DFT results

SnTiS4 (Cm, monoclinic), isolated sheet, layer count 1 by DFT (LDA) -> electronic density of states near the Fermi level (within about 0.2 eV) 0.164 states/eV per atom
SnSTe (P3m1, trigonal), isolated sheet, layer count 1 by r²SCAN+D3(BJ) -> electronic density of states near the Fermi level (within about 0.2 eV) 0.362 states/eV per atom
face-centered cubic Rh(001) surface, thickness t = 9.6 Å by PW91 -> electronic density of states near the Fermi level (within about 0.2 eV) 1.615 states/eV per atom
AuAg (R-3m), (11-20) surface, 7.3 Å film by DFT-PBE (remark: doubtful) -> electronic density of states near the Fermi level (within about 0.2 eV) 0.364 states/eV per atom
IrMn3(0001) surface (P63/mmc, hexagonal), thickness t = 4.0 Å by vdW-DF-cx (remark: doubtful) -> electronic density of states near the Fermi level (within about 0.2 eV) 1.172 states/eV per atom
Al, slab cut parallel to the (111) plane, thickness: approx. 9 Å by revPBE -> electronic density of states near the Fermi level (within about 0.2 eV) 0.452 states/eV per atom
ZrC, slab cut parallel to the (110) plane, ~8 Å thick, outermost Zr replaced by Nb by DFT-PBE -> electronic density of states near the Fermi level (within about 0.2 eV) 0.445 states/eV per atom
AlBaSi(11-20) surface (P-6m2, hexagonal), thickness t = 10.7 Å by DFT (r2SCAN) -> electronic density of states near the Fermi level (within about 0.2 eV) 0.545 states/eV per atom
AlAg(10-10) surface (R-3m, rhombohedral), thickness t = 6.7 Å by DFT-PBEsol -> electronic density of states near the Fermi level (within about 0.2 eV) 0.316 states/eV per atom
PbAu2Ca2(100) surface (P4/mbm, tetragonal), thickness t = 11.7 Å by DFT-PBE (remark: doubtful) -> electronic density of states near the Fermi level (within about 0.2 eV) 0.489 states/eV per atom
InP (P63/mmc), (10-10) surface, 10.1 Å film by DFT (LDA) -> electronic density of states near the Fermi level (within about 0.2 eV) 0.498 states/eV per atom
Pt3S2Se4(010) surface (Cm, monoclinic), thickness t = 5.6 Å by DFT (LDA) (remark: doubtful) -> electronic density of states near the Fermi level (within about 0.2 eV) 0.346 states/eV per atom
NiFeB2(010) surface (P21/m, monoclinic), thickness t = 9.0 Å by DFT-PBE (remark: doubtful) -> electronic density of states near the Fermi level (within about 0.2 eV) 0.443 states/eV per atom
MoTaS4 (Pm, monoclinic), isolated sheet, layer count 1 by DFT-PBE -> electronic density of states near the Fermi level (within about 0.2 eV) 0.434 states/eV per atom
Al4Ni3(001) surface (C2/m, monoclinic), thickness t = 9.1 Å by DFT-PBEsol (remark: doubtful) -> electronic density of states near the Fermi level (within about 0.2 eV) 0.558 states/eV per atom
Ru2ThGe2(100) surface (I4/mmm, tetragonal), thickness t = 8.5 Å by DFT-PBEsol -> electronic density of states near the Fermi level (within about 0.2 eV) 0.760 states/eV per atom
Ag, (10-10) film, about 10 Å thick, with Pd for the outermost Ag by PW91 -> electronic density of states near the Fermi level (within about 0.2 eV) 0.314 states/eV per atom
PtTe (R-3m, rhombohedral), isolated sheet, 2 monolayers by r²SCAN+D3(BJ) -> electronic density of states near the Fermi level (within about 0.2 eV) 0.455 states/eV per atom
Nb2Se3(010) surface (P21/m, monoclinic), thickness t = 3.4 Å by DFT-PBEsol -> electronic density of states near the Fermi level (within about 0.2 eV) 1.073 states/eV per atom
L12 In3Sc(111) surface, thickness t = 5.1 Å by revPBE -> electronic density of states near the Fermi level (within about 0.2 eV) 0.976 states/eV per atom
Al2Li3(0001) surface (R-3m, rhombohedral), thickness t = 14.1 Å by DFT (LDA) -> electronic density of states near the Fermi level (within about 0.2 eV) 0.472 states/eV per atom
FeB4 (Pnnm) by DFT-PBE -> electronic density of states near the Fermi level (within about 0.2 eV) 0.329 states/eV per atom
WGeSi, slab cut parallel to the (110) plane, ~12 Å thick, outermost Ge replaced by Ta by DFT-PBE -> electronic density of states near the Fermi level (within about 0.2 eV) 0.512 states/eV per atom
Ni2CuSn (Ama2), (100) surface, 4.2 Å film by BLYP (remark: doubtful) -> electronic density of states near the Fermi level (within about 0.2 eV) 0.601 states/eV per atom